DFT results

r2SCAN meta-GGA gives Au1 Ni2 (P-3m1) (in the unit cell of Rh<sub>2</sub>Au) a bulk elastic modulus of 75 GPa.
PET-MAD-S 1.6+D3(BJ) (machine-learned potential) predicts that BaAt2 (P-3m1) has a bulk elastic modulus of 9 GPa.
r2SCAN meta-GGA gives Ti2SiGeO8 (I-4m2) a bulk elastic modulus of 237 GPa.
DFT-LDA predicts that Ag2 Si2 Zn1 (C2/m) has a bulk elastic modulus of 110 GPa.
PET-OMat-S (machine-learned potential) predicts that K3MnCl5 (I4/mcm) has a bulk elastic modulus of 13 GPa.
rigid-ion Morse (force field) gives Ge1 O4 Ti1 (I4<sub>1</sub>/amd) (in the unit cell of ZrGeO<sub>4</sub>) a bulk elastic modulus of 146 GPa.
PET-MAD-S 1.6 (machine-learned potential) gives Al1 Li1 Se4 Sn1 (I-4) a bulk elastic modulus of 26 GPa.
MACE-MPA-0 (machine-learned potential) predicts that C4 Mo1 Si3 (Fmm2) (atomic ordering with Amm2 symmetry) has a bulk elastic modulus of 165 GPa.
PET-OMAD-S (machine-learned potential) predicts that Ge1 Ru3 Si2 Zr3 (P-62c) has a bulk elastic modulus of 184 GPa.
PET-OMat-S (machine-learned potential) gives B3 Co2 (P6<sub>3</sub>/mmc) a bulk elastic modulus of 261 GPa.
PET-OMAD-S (machine-learned potential) gives Ga3 Hf1 Pd4 (R-3m) a bulk elastic modulus of 147 GPa.
DFT (PBEsol) predicts that Na2 Sb1 Sc1 Se4 (P2/m) has a bulk elastic modulus of 43 GPa.